PBEsol+U run on chalcopyrite CuBSe2 (space group I-42d, No. 122), I_{Se} defect, 1 in 16 finished: net spin moment of the cell = 0.998 μB, largest spin moment on one atom = 0.175 μB
DFT-PBEsol run on Ga6AsN5 (space group P31m) (remark: doubtful) finished: static dielectric constant = 13.2
DFT-HSE06 run on NbW3MoC5 (space group P3m1, No. 156), neutral V_{C} defect (site 3 of 5), 40-atom cell, from the pure elements (remark: doubtful: it includes the strain energy of another functional's geometry) finished: formation energy = 2.66 eV
DFT-HSE06 run on SrSnS2 (space group Pmn2_1, No. 31) finished: calculated smallest direct gap = 0.948 eV